{"compound": "CaSi2", "space_group": "R-3m", "system": "random distribution of Si on the Ca sublattice, 6.1 defects per 100 lattice sites, i.e. 18% of the Ca sublattice", "method": "DFT-PBEsol", "remark": "many defects may have changed form on relaxing; not fully relaxed", "density of states at the Fermi level [states/(eV atom)]": 0.26}
{"compound": "RuAl", "space_group": "Pm-3m", "system": "randomly placed Ge atoms on Al sites, 25.0 per 100 lattice sites, or 50% of the Al sites", "method": "LDA on PBEsol geometries", "density of states at the Fermi level [states/(eV atom)]": 0.52}
{"compound": "Ru54W36C10 with an amorphous structure", "system": "structure obtained by quenching the liquid", "method": "DFT-PBEsol", "remark": "a learned potential made the glass", "N(EF) [states/(eV atom)]": 0.76}
{"compound": "AuAl2", "space_group": "Fm-3m", "system": "free-standing (100) slab, 0.5 nm thick,, 3-atomic-layer slab with two Al-terminated surfaces", "method": "RPBE on rescaled r²SCAN geometries", "density of states at the Fermi level [states/(eV atom)]": 0.682}
{"compound": "PtAl2", "space_group": "Fm-3m", "system": "freestanding [110]-oriented nanowire, 1.05 nm in diameter,, modeled as a periodic Al14Pt7 cell of 21 atoms", "method": "PBEsol + non-self-consistent spin-orbit coupling on rescaled r²SCAN geometries", "remark": "partly reconstructed from the ideal cut", "density of states at the Fermi level [states/(eV atom)]": 0.486}
{"compound": "NbP", "space_group": "I41md", "system": "free-standing (100) slab, 0.67 nm thick,, 4 atomic layers thick, top surface covered by an ordered nitrogen overlayer at 2.6 atoms nm⁻²", "method": "PBEsol on rescaled r²SCAN geometries", "remark": "functionals differ widely on its moments", "DOS at EF per conductor atom [states/(eV atom)]": 0.782}
{"compound": "Re", "space_group": "P63/mmc", "system": "freestanding [10-10]-oriented nanowire, 0.77 nm in diameter,, 15 atoms per unit cell", "method": "PBEsol + non-self-consistent spin-orbit coupling on rescaled r²SCAN geometries", "density of states at the Fermi level [states/(eV atom)]": 0.896}
{"compound": "NbAs", "space_group": "I41md", "system": "free-standing (112) slab, 0.68 nm thick,, non-symmetric slab, 6 layers of atoms, niobium-terminated upper face decorated with ordered nitrogen adatoms at an areal density of 3.2 nm⁻²", "method": "PBEsol on rescaled r²SCAN geometries", "remark": "functionals differ widely on its moments", "DOS at EF per conductor atom [states/(eV atom)]": 0.764}